Calculated properties

Compound, Symmetry, Functional, Remark, Result, observed
MgAl2O4 spinel, Fd-3m, PBE, -, "relative permittivity εr (electronic contribution, averaged over directions) 3.069; n∞ (orientational average) 1.752; birefringence (ne − no) 0.000", "electronic permittivity = 2.95 (square of refractive index, labelled sodium D line), refractive index = 1.72 (cubic spinel, ceramic)"
Ga₃InB₂P₆, "C2, no. 5", PBEsol, doubtful, "relative permittivity εr (electronic contribution, averaged over directions) 11.57; n∞ (orientational average) 3.402", -
MgGeNP, P3m1, r2SCAN, -, "relative permittivity εr (electronic contribution, averaged over directions) 7.121; n∞ (orientational average) 2.668", -
Na7LiSe4, P-43m, r²SCAN+D3(BJ), -, "relative permittivity εr (electronic contribution, averaged over directions) 3.577; n∞ (orientational average) 1.891; birefringence (ne − no) 0.000", -
SnCdO₃, "C2/m, no. 12", PBE, doubtful, "relative permittivity εr (electronic contribution, averaged over directions) 4.859; n∞ (orientational average) 2.204", -
Cs2PdHgICl5, I4mm, PBE, -, "relative permittivity εr (electronic contribution, averaged over directions) 4.599; n∞ (orientational average) 2.144", -
alpha-CsHF2, I4/mcm, LDA, -, "relative permittivity εr (electronic contribution, averaged over directions) 2.176; n∞ (orientational average) 1.475; birefringence (ne − no) 0.002", -
Al₂GaInO₆, "R3, no. 146", PBE, -, "relative permittivity εr (electronic contribution, averaged over directions) 4.021; n∞ (orientational average) 2.005; birefringence (ne − no) -0.045", -
Zn2HfGeO6, R3, PBEsol, -, "relative permittivity εr (electronic contribution, averaged over directions) 4.681; n∞ (orientational average) 2.164; birefringence (ne − no) -0.032", -
wolframite-type NbScO₄, "P2/c, no. 13", PBE, -, "relative permittivity εr (electronic contribution, averaged over directions) 5.413; n∞ (orientational average) 2.326", -
Zn₄SSeTe₂, "Amm2, no. 38", PBE, doubtful, "relative permittivity εr (electronic contribution, averaged over directions) 8.137", -
CdZn₃S₂Se₂, "Pm, no. 6", PBE, doubtful, "relative permittivity εr (electronic contribution, averaged over directions) 6.930; n∞ (orientational average) 2.632", -